PbSnBa2O6 [I4/m]
functional: SevenNet-l3i5 (machine-learned potential)
ΔE_f: -1.93 eV atom⁻¹